DFT results

amorphous Ga-Zn oxide (Ga:Zn = 2:1), Zn atom (neighbours O at 1.87, 1.94 and 2.01 Å; H at 1.63 Å; nearest metal Ga at 3.00 Å; 1.63 Å from the defect) at interstitial H (charge -1; as H on metal; nearest metals Zn at 1.6 Å, Zn at 1.7 Å, Zn at 2.8 Å, Ga at 3.0 Å and Zn at 3.1 Å) / LAK ΔSCF on r²SCAN geometries (remark: not checked against measurements; a learned potential made the glass; usually not the lowest form at this charge; without the cell's charged background, about 0.2 eV higher per unit of positive charge) / Zn 2p core-level shift (CLS) from the mean Zn binding energy in the pristine film -0.33 eV
InP in F-43m, In vacancy at the P core of the 90° Shockley partial, Burgers vector 1/6⟨112⟩, line along ⟨110⟩, glide plane (111), core structure: glide set, with the double-period reconstruction, one defect per 16.7 Å of line / dielectric-dependent r²SCAN hybrid on r²SCAN geometries (remark: the same calculation in r2SCAN missed its lab check in Si; includes the potential of a charged line, which depends on the cell; a neighbour fills the vacancy at the core or in the bulk) / defect–dislocation binding energy at midgap EF, q = -1 at the core and q = +1 in the bulk, positive for attraction 1.59 eV
hexagonal titanium in P63/mmc, hexagonal, Os in solid solution / optB86b-vdW on r²SCAN geometries (remark: the same calculation in r2SCAN missed its lab check on differences between solutes; this route is in doubt) / equilibrium Ea for diffusion via vacancies, from the ground-state site 2.77 eV
amorphous InGa3Zn2O8 capped with amorphous Al2O3, O atom (bonded to 3 Al at 1.77 to 1.84 Å; 3.1 Å from the defect's centre; 3.4 Å into the amorphous Al2O3 from the interface) at an O vacancy (charge 0; 1.2 Å into the amorphous Al2O3 from the interface) in a stack / PBEsol ΔSCF on HSE06 geometries (remark: atoms' shifts narrowly missed their lab check; one small model of the interface; includes a wider rearrangement of the stack; atoms move off their sites) / change in the same atom's O 1s binding energy on introducing the defect 0.35 eV / O 1s initial-state shift referenced to the same atom without the defect 0.39 eV / screening part of the defect-induced O 1s core-level shift (same atom, with vs. without the defect) -0.04 eV